First-principles data

We ran HSE on monoclinic AgAuS₂ [P2₁/c, No. 14] and found that its calculated direct gap Eg^dir is 1.39 eV, its calculated energy gap including spin-orbit interaction is 0.89 eV and its calculated minimum direct band gap with spin-orbit coupling is 1.42 eV.

We ran r2SCAN+rVV10 on monoclinic Tl₃NpSb₂Te₆ [C2/m, No. 12] and found that its calculated direct gap Eg^dir is 0.86 eV and its calculated energy gap including spin-orbit interaction is 0.38 eV.

When RbLiCu2(SO4)2(OH)·H2O [Cm] is calculated with HSE, the calculated direct gap Eg^dir is 0.82 eV.

When trigonal Rb₃BaMg₂H₉ [P3̄m1, No. 164] is calculated with HSE, the calculated direct gap Eg^dir is 3.39 eV and the calculated energy gap including spin-orbit interaction is 3.38 eV.

We ran HSE on triclinic MgFeV(P₂O₇)₂ [P1, No. 1] and found that its calculated direct gap Eg^dir is 2.87 eV.

We ran HSE on monoclinic Na₃PtO₄ [P2/c, No. 13] and found that its calculated direct gap Eg^dir is 1.25 eV.

When HgC10N2H8Br2 [Cmmm] is calculated with HSE, the calculated direct gap Eg^dir is 3.02 eV, the calculated energy gap including spin-orbit interaction is 2.56 eV and the calculated minimum direct band gap with spin-orbit coupling is 2.96 eV.

We ran HSE on monoclinic KLiSnS₂ [C2/m, No. 12] and found that its calculated direct gap Eg^dir is 2.43 eV, its calculated energy gap including spin-orbit interaction is 2.42 eV and its calculated minimum direct band gap with spin-orbit coupling is 2.42 eV.

We ran HSE on monoclinic Sn₂VF₆ [C2/m, No. 12] and found that its calculated direct gap Eg^dir is 2.36 eV and its calculated energy gap including spin-orbit interaction is 2.25 eV.

When LiTlSr2Br6 [R3] is calculated with HSE, the calculated direct gap Eg^dir is 4.82 eV, the calculated energy gap including spin-orbit interaction is 4.55 eV and the calculated minimum direct band gap with spin-orbit coupling is 4.58 eV.

We ran HSE on rhombohedral Yb₂MgOsO₆ [R3̄, No. 148] and found that its calculated direct gap Eg^dir is 0.89 eV.

When orthorhombic MnFe(PO₄)₂ [Pmc2₁, No. 26] is calculated with HSE, the calculated direct gap Eg^dir is 2.88 eV.

When K2TeS4 [C2/m] is calculated with HSE, the calculated direct gap Eg^dir is 2.45 eV, the calculated energy gap including spin-orbit interaction is 2.35 eV and the calculated minimum direct band gap with spin-orbit coupling is 2.43 eV.

We ran HSE on monoclinic Ca₂MnN₂ [C2/m, No. 12] and found that its calculated direct gap Eg^dir is 0.65 eV.

We ran HSE on trigonal NaPtTeO₆ [P3̄1c, No. 163] and found that its calculated direct gap Eg^dir is 0.62 eV.

We ran HSE on TlCu2NbS4 [Ama2] and found that its calculated direct gap Eg^dir is 2.54 eV, its calculated energy gap including spin-orbit interaction is 2.33 eV and its calculated minimum direct band gap with spin-orbit coupling is 2.34 eV.